Calculated properties

Q: What does DFT (r2SCAN) give for a Ga atom (bonded to 4 O; 2.47 Å from the defect) at interstitial H (charge -1; as a hydroxyl; nearest metals Ga at 2.5 Å, In at 2.6 Å, Zn at 2.8 Å, In at 3.0 Å and In at 3.1 Å) in a-InGaZnO4 at a low density of 5.24 g/cm³ (remark: such values missed their lab check; a learned potential made the glass; metals trap two of the electrons, and in HSE06 such forms are almost never as stable as charge +1)?
A: The ⁷¹Ga quadrupolar coupling constant C_Q is 9.2 MHz and the EFG asymmetry parameter η is 0.32.